Ta2ZnBr2Cl4 (C2/m) by HSE06+D3(BJ) (remark: doubtful: it includes the strain energy of another functional's geometry) -> alloy formation enthalpy from the C2/m parent compounds Ta2ZnBr6 and Ta2ZnCl6 12.49 meV/atom